Simulation summary

Cd2TiSnO6 (P21/c), (112) surface / r2SCAN / γ_surf 1.2 J/m2
RbAg3Au2(11-20) slab (P6/mmm) / r2SCAN / γ_surf 0.7 J/m2
W2ReC3(11-20) slab (P-6m2) / r2SCAN / γ_surf 3.7 J/m2
BeIn6As4Se4(111) slab (F-43m) / r²SCAN+rVV10 (remark: may be polar) / γ_surf 0.9 J/m2
hexagonal GeSb2Te4 (R-3m), (0001) surface / r²SCAN+rVV10 / γ_surf 0.2 J/m2
Mg2TiB6(311) slab (Pbam) / r2SCAN / γ_surf 2.0 J/m2
Ta5W2Mo2B2(130) slab (Cmmm) / r2SCAN / γ_surf 3.6 J/m2
V2WC3(10-12) slab (P6_3/mmc) / r2SCAN / γ_surf 3.2 J/m2
Cs2PaUO6(100) slab (Fm-3m) / r2SCAN / γ_surf 0.7 J/m2
BaPt2Au(10-14) slab (R-3m) / PBEsol / γ_surf 1.0 J/m2
Ni2RhIr2 (Cmcm), (010) surface / r2SCAN / γ_surf 2.3 J/m2
Ta6PtAl(201) slab (Pm-3) / r2SCAN / γ_surf 2.6 J/m2
Nd2BiO2(103) slab (I4/mmm) / PBEsol / γ_surf 0.8 J/m2
Mg2ZnN2(0001) slab (P6_3/mmc) / r2SCAN (remark: may be polar) / γ_surf 1.6 J/m2
Y2NiZn(110) slab (Fm-3m), NM calculation / r2SCAN / γ_surf 1.1 J/m2
Sn5As2Te2(01-13) slab (P-3m1) / r²SCAN+rVV10 / γ_surf 0.4 J/m2
RhGa6(100) slab (Ccce) / PBEsol / γ_surf 0.8 J/m2
ScVCoB6(041) slab (Pbam), NM calculation / r2SCAN / γ_surf 2.4 J/m2
Ba4ScO4(112) slab (I4/m) / PBEsol (remark: perhaps lowered by a distortion) / γ_surf 0.4 J/m2
CuInHfSe3(010) slab (Cmcm) / r²SCAN+rVV10 (remark: may be polar) / γ_surf 0.5 J/m2
beta-V2O5(001) slab / r²SCAN+rVV10 / γ_surf 0.2 J/m2
Ba2LaAs2Cl (P-3m1), (01-13) surface / PBEsol / γ_surf 0.4 J/m2
Y2InSi2(100) slab (P4/mbm) / r2SCAN / γ_surf 1.0 J/m2
BaSr7Ga4Nb4O24(11-21) slab (P3m1) / r2SCAN / γ_surf 1.3 J/m2
Ra2Pb(101) slab (Pnma) / r2SCAN / γ_surf 0.5 J/m2
CsAu3 (P-62m), (11-21) surface / r²SCAN+rVV10 / γ_surf 0.6 J/m2
K(110) slab (P6_3/mmc) / r2SCAN / γ_surf 0.1 J/m2 [measured: K (bcc, Im-3m): mean surface energy 0.149 J/m²]
Cu2HgSnTe4(102) slab (I-4) / r²SCAN+rVV10 / γ_surf 0.5 J/m2
Mn2Ni8Ga3Al2Si(114) slab (P4mm) / r2SCAN / γ_surf 1.6 J/m2
CsAgCdTe2(100) slab (Pnma) / r²SCAN+rVV10 / γ_surf 0.4 J/m2
HoScNi (Pnma), (102) surface, no spin / r2SCAN / γ_surf 1.4 J/m2
Sc2Ti2MoIn(111) slab (P4/mmm) / PBEsol / γ_surf 1.7 J/m2